Computed values

Within r2SCAN, I substituting for Se in K2PdSe2 (C2/m) (1 in 14) is found to have a lattice constant a of 8.387 Å, a b lattice parameter of 9.715 Å, a c-axis length of 3.801 Å, a mean dopant-site bond length (CN = 2) of 2.718 Å and an atomic volume change ΔΩ/Ω$_{0}$ of 1.806 %.

a (100)-oriented tetragonal CdZn$_{2}$SeTe$_{2}$ surface (I$\bar{4}$m2, #119) (4.3 Å thin film) was studied in PET-OMat-S (machine-learned potential), where its surface energy σ equals 0.17 J/m^2.

La4Cu2O (I4/mmm) was studied in vdW-DF2, where its density of states within about 0.2 eV of the Fermi energy equals 0.873 states/eV per atom.

Within HISS, the (10-10) surface of PdCu3 (P63/mmc) (9.0 Å film) (remark: doubtful: it includes the strain energy of another functional's geometry) is found to have a surface energy σ of 1.42 J/m^2.

Within LDA, trigonal Co$_{4}$Ni$_{2}$Cu (P3m1, #156) is found to have a density of states within about 0.4 eV of the Fermi energy of 1.127 states/eV per atom, a spin polarisation in the vicinity of the Fermi level of -44.18 % and a maximum local spin moment of 1.572 μ_B.

Within HSE06, the neutral $\mathrm{V_{Al}}$ defect in orthorhombic strontium thioaluminate (Cccm, #66) (periodic cell with 28 atoms) (remark: doubtful) is found to have a net spin magnetisation per cell of 0.500 μ_B and a maximum local spin moment of 0.098 μ_B.

a (001)-oriented monoclinic RhPt$_{8}$Pd$_{2}$ surface (C2/m, #12) (5.9 Å thin film) was studied in HSE06, where its density of states within about 0.2 eV of the Fermi energy equals 0.830 states/eV per atom.

Within PET-OMAD-S (machine-learned potential), the neutral $\mathrm{Zn_{i}}$ defect in tetragonal YRu$_{2}$Zn$_{2}$C (P4/mmm, #123) (24-atom simulation cell, with respect to the elemental phases) is found to have an E$_{f}$ of 2.54 eV.